Simulation summary

rhombohedral LiNbO3 [R3c, #161], Pt interstitial (Pt_i) / r2SCAN / distance from the Pt atom to its nearest neighbour, O (charge -2): 1.95 Å
ceria (CeO2), Pt at the Ce position (Pt_Ce) / DD-RSH-CAM / distance from the Pt atom to its nearest neighbour, O (charge +6): 1.92 Å / displacement of the Pt atom from the lattice site (charge +6): 0.54 Å / distance from the Pt atom to its nearest neighbour, O (charge +2): 1.94 Å / displacement of the Pt atom from the lattice site (charge +2): 0.25 Å / distance from the Pt atom to its nearest neighbour, O (charge 0): 2.07 Å / displacement of the Pt atom from the lattice site (charge 0): 0.00 Å
tetragonal rutile O2Sn, Pt at the Sn position (Pt_Sn) / DD-RSH-CAM / distance from the Pt atom to its nearest neighbour, O (charge +1): 1.92 Å / displacement of the Pt atom from the lattice site (charge +1): 0.01 Å / distance from the Pt atom to its nearest neighbour, O (charge 0): 2.01 Å / displacement of the Pt atom from the lattice site (charge 0): 0.00 Å
zircon-type HfO4Si, Pt at the Si position (Pt_Si) / HSE06 / distance from the Pt atom to its nearest neighbour, O (charge +2): 1.78 Å / displacement of the Pt atom from the lattice site (charge +2): 0.31 Å / distance from the Pt atom to its nearest neighbour, O (charge +1): 1.82 Å / displacement of the Pt atom from the lattice site (charge +1): 0.02 Å / distance from the Pt atom to its nearest neighbour, O (charge 0): 1.85 Å / displacement of the Pt atom from the lattice site (charge 0): 0.05 Å